First-principles data

formula; system; functional; remark; solute segregation energy at the fracture surface, lowest-energy site of both surfaces, relative to an interstitial site in bulk Ru (negative means attraction to the surface) [eV]
H at the (10-12)[1-210] symmetric tilt grain boundary in hcp Ru; one solute atom per 0.69 nm²; r²SCAN; not checked against measurements; -0.91